With the study of doping limits (r2SCAN+rVV10, against HSE06's band edges), we obtain for Cd3TeSe2 (P3m1) a p-type doping limit above the VBM of -0.35 eV and an n-type doping limit below the conduction band minimum of -0.73 eV.
With the study of doping limits (r2SCAN+rVV10, against HSE06's band edges), we obtain for GaGeS2 (P-3m1) a p-type doping limit above the VBM of -0.71 eV.
With the study of doping limits (r2SCAN+rVV10, against HSE06's band edges), we obtain for SiS (silicon monosulfide) (P21/c) a p-type doping limit above the VBM of -1.53 eV and an n-type doping limit below the conduction band minimum of -0.84 eV.
With the study of doping limits (r2SCAN, against HSE06's band edges), we obtain for SnGeSi8 (Cm) a p-type doping limit above the VBM of -1.62 eV and an n-type doping limit below the conduction band minimum of -0.82 eV.
With the study of doping limits (r2SCAN, against HSE06's band edges), we obtain for NaSbS2 (sodium antimony disulfide) (P1) a p-type doping limit above the VBM of 1.29 eV, an n-type doping limit below the conduction band minimum of 0.75 eV and a lower of the two doping limits, each measured into the gap from its band edge of 0.75 eV.
With the study of doping limits (r2SCAN+rVV10, against HSE06's band edges), we obtain for InGa5Al2N8 (I-4m2) a p-type doping limit above the VBM of 0.11 eV and an n-type doping limit below the conduction band minimum of -1.03 eV.
With the study of doping limits (r2SCAN, against HSE06's band edges), we obtain for Na3AuO3 (P42/mnm) a p-type doping limit above the VBM of 0.47 eV and an n-type doping limit below the conduction band minimum of 0.66 eV.
With the study of doping limits (r2SCAN+rVV10, against HSE06's band edges), we obtain for CsLaCdTe3 (Cmcm) a p-type doping limit above the VBM of 0.15 eV, an n-type doping limit below the conduction band minimum of 0.30 eV and a lower of the two doping limits, each measured into the gap from its band edge of 0.15 eV.
With the study of doping limits (r2SCAN+rVV10, against HSE06's band edges), we obtain for Cs2LiSbCl6 (Fm-3m) a p-type doping limit above the VBM of 0.22 eV and an n-type doping limit below the conduction band minimum of 2.18 eV.
Calculations on MgCdPtO4 (P1) with the study of doping limits (r2SCAN, against HSE06's band edges) yield a p-type doping limit above the VBM of 1.01 eV, an n-type doping limit below the conduction band minimum of 1.00 eV and a lower of the two doping limits, each measured into the gap from its band edge of 1.00 eV.
With the study of doping limits (r2SCAN, against HSE06's band edges), we obtain for perovskite BaZrS3 (Pnma) a p-type doping limit above the VBM of -0.08 eV and an n-type doping limit below the conduction band minimum of -0.87 eV.
With the study of doping limits (r2SCAN+rVV10, against HSE06's band edges), we obtain for SnGe6Si (I-42m) a p-type doping limit above the VBM of -1.48 eV and an n-type doping limit below the conduction band minimum of -0.67 eV.
Calculations on YIn15N16 (I-43m) with the study of doping limits (r2SCAN+rVV10, against HSE06's band edges) yield a p-type doping limit above the VBM of 0.15 eV and an n-type doping limit below the conduction band minimum of -2.74 eV.
With the study of doping limits (r2SCAN, against HSE06's band edges), we obtain for MgSn2O5 (Cmcm) a p-type doping limit above the VBM of 1.74 eV and an n-type doping limit below the conduction band minimum of -0.59 eV.
Calculations on RbInO2 (Pbca) with the study of doping limits (r2SCAN, against HSE06's band edges) yield a p-type doping limit above the VBM of 0.98 eV and an n-type doping limit below the conduction band minimum of -0.87 eV.
With the study of doping limits (r2SCAN, against HSE06's band edges), we obtain for Zn2PtO4 (Cm) a p-type doping limit above the VBM of 1.04 eV, an n-type doping limit below the conduction band minimum of 1.15 eV and a lower of the two doping limits, each measured into the gap from its band edge of 1.04 eV.
With the study of doping limits (r2SCAN, against HSE06's band edges), we obtain for Al5Si18C20PN4 (Pm) a p-type doping limit above the VBM of 0.92 eV, an n-type doping limit below the conduction band minimum of 1.05 eV and a lower of the two doping limits, each measured into the gap from its band edge of 0.92 eV.
With the study of doping limits (r2SCAN+rVV10, against HSE06's band edges), we obtain for LiBC (lithium borocarbide) (P63/mmc) a p-type doping limit above the VBM of -0.66 eV and an n-type doping limit below the conduction band minimum of -1.05 eV.
With the study of doping limits (r2SCAN, against HSE06's band edges), we obtain for Nb4FeOs3Sb4 (P-43m) a p-type doping limit above the VBM of -0.11 eV and an n-type doping limit below the conduction band minimum of -0.39 eV.
With the study of doping limits (r2SCAN, against HSE06's band edges), we obtain for Nd2CdTe4 (Fd-3m) a p-type doping limit above the VBM of 0.26 eV and an n-type doping limit below the conduction band minimum of -1.01 eV.
Calculations on Li2ZnSe2 (P42/nmc) with the study of doping limits (r2SCAN+rVV10, against HSE06's band edges) yield a p-type doping limit above the VBM of 0.85 eV, an n-type doping limit below the conduction band minimum of 0.91 eV and a lower of the two doping limits, each measured into the gap from its band edge of 0.85 eV.
With the study of doping limits (r2SCAN+rVV10, against HSE06's band edges), we obtain for ordered NaSe0.5S0.5 (P-3m1) a p-type doping limit above the VBM of -0.57 eV.
With the study of doping limits (r2SCAN, against HSE06's band edges), we obtain for Cu2Th3S7 (P63) a p-type doping limit above the VBM of -0.16 eV and an n-type doping limit below the conduction band minimum of 0.42 eV.
With the study of doping limits (r2SCAN+rVV10, against HSE06's band edges), we obtain for Ba4SiN4 (P-43n) a p-type doping limit above the VBM of 0.47 eV, an n-type doping limit below the conduction band minimum of 1.18 eV and a larger of the n-type and p-type doping limits of 1.18 eV.